Simulation summary

Formula; Symmetry; Method; Result
BaCu2Si; Cmcm; r²SCAN; "ε_2^inter(0.5 eV) 51; ε_2^inter(0.75 eV) 31; ε_2^inter(1 eV) 17; ε_2^inter(1.25 eV) 12; ε_2^inter(1.5 eV) 9.9; ε_2^inter(2 eV) 9.6"
LiZr3Se6; P-3m1; r2SCAN+rVV10; "ε_2^inter(3 eV) 4.5; ε_2^inter(5 eV) 11"
VFeCo; I4mm; r²SCAN; "ε_2^inter(3 eV) 28; ε_2^inter(5 eV) 7.3"
Sr2Pd3PtBi4; P-4m2; r2SCAN+rVV10; "ε_2^inter(0.5 eV) 83; ε_2^inter(0.75 eV) 46; ε_2^inter(1 eV) 29; ε_2^inter(1.25 eV) 21; ε_2^inter(1.5 eV) 16; ε_2^inter(2 eV) 8.7"
ScCu6Ga4; P-6m2; r²SCAN; "ε_2^inter(3 eV) 13; ε_2^inter(5 eV) 7.0"
YbPdPb; P-62m; r²SCAN; "ε_2^inter(3 eV) 9.8; ε_2^inter(5 eV) 7.1"
Hf4AgIn5; P4/mmm; r²SCAN; "ε_2^inter(3 eV) 19; ε_2^inter(5 eV) 8.9"
Ag3Zn2Al; Cmmm; r²SCAN; "ε_2^inter(3 eV) 13; ε_2^inter(5 eV) 2.4"
MnFe3Co4; P4/mmm; r²SCAN; "ε_2^inter(0.5 eV) 15; ε_2^inter(0.75 eV) 12; ε_2^inter(1 eV) 15; ε_2^inter(1.25 eV) 25; ε_2^inter(1.5 eV) 30; ε_2^inter(2 eV) 23"
Pd5CuZn4; P4/mmm; r²SCAN; "ε_2^inter(3 eV) 8.6; ε_2^inter(5 eV) 6.2"
Nb4AuGeC2; P-6m2; r²SCAN; "ε_2^inter(0.5 eV) 53; ε_2^inter(0.75 eV) 50; ε_2^inter(1 eV) 56; ε_2^inter(1.25 eV) 46; ε_2^inter(1.5 eV) 29; ε_2^inter(2 eV) 20"
PdCuZn; I4mm; r²SCAN; "ε_2^inter(0.5 eV) 71; ε_2^inter(0.75 eV) 38; ε_2^inter(1 eV) 21; ε_2^inter(1.25 eV) 14; ε_2^inter(1.5 eV) 11; ε_2^inter(2 eV) 10"
La2PdPt3Zn4; P-4m2; r²SCAN; "ε_2^inter(3 eV) 10; ε_2^inter(5 eV) 5.5"
CaCuGe3; C2/m; r²SCAN; "ε_2^inter(0.5 eV) 62; ε_2^inter(0.75 eV) 39; ε_2^inter(1 eV) 32; ε_2^inter(1.25 eV) 26; ε_2^inter(1.5 eV) 21; ε_2^inter(2 eV) 21"
AlB2-type YB2; P6/mmm; r²SCAN; "ε_2^inter(3 eV) 7.3; ε_2^inter(5 eV) 8.5"
ZrSb2; Pnnm; r²SCAN; "ε_2^inter(3 eV) 20; ε_2^inter(5 eV) 11"
BaPtSb; P-6m2; r2SCAN+rVV10; "ε_2^inter(3 eV) 3.0; ε_2^inter(5 eV) 6.5"
BaRuGa3; Pm-3m; r²SCAN; "ε_2^inter(0.5 eV) 0.98; ε_2^inter(0.75 eV) 4.3; ε_2^inter(1 eV) 8.6; ε_2^inter(1.25 eV) 11; ε_2^inter(1.5 eV) 10; ε_2^inter(2 eV) 14"
Heusler Co2FeGe; -; r²SCAN; "ε_2^inter(0.5 eV) 13; ε_2^inter(0.75 eV) 2.7; ε_2^inter(1 eV) 1.2; ε_2^inter(1.25 eV) 0.81; ε_2^inter(1.5 eV) 7.6; ε_2^inter(2 eV) 34"
Ba2Au5Ga3; P-4m2; r²SCAN; "ε_2^inter(3 eV) 6.9; ε_2^inter(5 eV) 6.2"
O3-LiTiS2; -; r²SCAN; "ε_2^inter(0.5 eV) 24; ε_2^inter(0.75 eV) 8.3; ε_2^inter(1 eV) 6.5; ε_2^inter(1.25 eV) 1.8; ε_2^inter(1.5 eV) 0.49; ε_2^inter(2 eV) 0.66"
NiRhTe4; P2/m; r2SCAN+rVV10; "ε_2^inter(0.5 eV) 56; ε_2^inter(0.75 eV) 44; ε_2^inter(1 eV) 35; ε_2^inter(1.25 eV) 32; ε_2^inter(1.5 eV) 30; ε_2^inter(2 eV) 23"
ScIrCuSn; F-43m; r²SCAN; "ε_2^inter(0.5 eV) 57; ε_2^inter(0.75 eV) 11; ε_2^inter(1 eV) 3.9; ε_2^inter(1.25 eV) 2.7; ε_2^inter(1.5 eV) 16; ε_2^inter(2 eV) 14"
LaCoGaN; P4/nmm; r²SCAN; "ε_2^inter(3 eV) 6.9; ε_2^inter(5 eV) 9.0"
Zr2Ni2Pd; P4/mbm; r²SCAN; "ε_2^inter(0.5 eV) 79; ε_2^inter(0.75 eV) 60; ε_2^inter(1 eV) 36; ε_2^inter(1.25 eV) 28; ε_2^inter(1.5 eV) 28; ε_2^inter(2 eV) 20"
TiMo; Amm2; r²SCAN; "ε_2^inter(0.5 eV) 140; ε_2^inter(0.75 eV) 96; ε_2^inter(1 eV) 60; ε_2^inter(1.25 eV) 38; ε_2^inter(1.5 eV) 29; ε_2^inter(2 eV) 23"
Mg3AuZn8; R3m; r²SCAN; "ε_2^inter(3 eV) 12; ε_2^inter(5 eV) 2.6"
Hf3Pd2PtAl3; P-6; r²SCAN; "ε_2^inter(0.5 eV) 34; ε_2^inter(0.75 eV) 32; ε_2^inter(1 eV) 30; ε_2^inter(1.25 eV) 30; ε_2^inter(1.5 eV) 30; ε_2^inter(2 eV) 25"
Nb4CoNi; I422; r²SCAN; "ε_2^inter(0.5 eV) 108; ε_2^inter(0.75 eV) 74; ε_2^inter(1 eV) 63; ε_2^inter(1.25 eV) 47; ε_2^inter(1.5 eV) 44; ε_2^inter(2 eV) 29"
BaHg4; I4/mmm; r²SCAN; "ε_2^inter(3 eV) 10; ε_2^inter(5 eV) 2.4"
Sc5ZrPd6; Immm; r²SCAN; "ε_2^inter(3 eV) 4.9; ε_2^inter(5 eV) 14"
La5RuPb3; P63/mcm; r²SCAN; "ε_2^inter(0.5 eV) 59; ε_2^inter(0.75 eV) 36; ε_2^inter(1 eV) 25; ε_2^inter(1.25 eV) 24; ε_2^inter(1.5 eV) 20; ε_2^inter(2 eV) 19"